| Formula | Space group | Method | Elastic shear modulus [GPa] | E [GPa] |
|---|---|---|---|---|
| Ca4Sc3N5 | Immm | r²SCAN | 43 | 107 |